DFT (r2SCAN) predicts that a Zn(As) center in Ag3AsO4 [No. 218] (on 1 of 4 sublattice sites) has a DOS within ~0.4 eV of E_F of 0.476 states/eV per atom.
HISS predicts that a Mo(Rh)^{0} center (site 2 of 3) in IrMo2Rh5 [No. 38] (32-atom simulation cell) has a DOS within ~0.4 eV of E_F of 0.514 states/eV per atom.
DFT (PBEsol) gives TiPtCu4 [F-43m] a DOS within ~0.4 eV of E_F of 0.505 states/eV per atom, a polycrystalline shear modulus in the Voigt-Reuss-Hill approximation of 77.87 GPa, an isotropic Young's modulus in the Voigt–Reuss–Hill (VRH) scheme of 206.0 GPa, a C11 of 303.3 GPa, a C12 of 138.4 GPa and a C44 of 74.97 GPa.
SOGGA11 gives Cu2NiSb2Sn2 [No. 8] a DOS within ~0.4 eV of E_F of 0.409 states/eV per atom.
rev-vdW-DF2 gives Co4Ir2TaTi [No. 25] a DOS within ~0.4 eV of E_F of 1.042 states/eV per atom.
DFT (PBEsol) predicts that pašavaite (Pb2Pd3Te2) has a DOS within ~0.4 eV of E_F of 0.338 states/eV per atom.
r2SCAN+D3(BJ)-ATM gives Cu substituting for Au in Heusler ZrAu2In [Fm-3m] (1 in 16) a DOS within ~0.4 eV of E_F of 0.328 states/eV per atom.
MS-B86bl gives HfPtRhZn [No. 119] a DOS within ~0.4 eV of E_F of 0.284 states/eV per atom.